Computed values

According to r2SCAN-D4//ωB97X-D3(BJ), ion-pair production in the gas phase (e + TeO2Br → TeO2⁺ + Br⁻ + e) (remark: not checked against measurements) has a minimum energy thermochemically required for the reaction at 0 K of 8.39 eV.
At the ωB97M-V//ωB97X-D3(BJ) level, the gas-phase ion-pair formation e⁻ + GaH2(OMe) → GaH(OMe)⁺ + H⁻ + e⁻ (remark: not checked against measurements) shows a minimum energy thermochemically required for the reaction at 0 K of 9.65 eV.
According to ωB97M-V//ωB97X-D3(BJ), the gas-phase dissociative electron attachment e⁻ + P(tBu)Cl2 → PCl2⁻ + tBu (remark: not checked against measurements) has a minimum energy thermochemically required for the reaction at 0 K of 1.16 eV.
At the B2GP-PLYP-D3(BJ)//ωB97X-D3(BJ) level, the gas-phase dissociative ionization e⁻ + GeClI3 → GeClI2 + I⁺ + 2 e⁻ (remark: not checked against measurements) shows a minimum energy thermochemically required for the reaction at 0 K of 12.66 eV.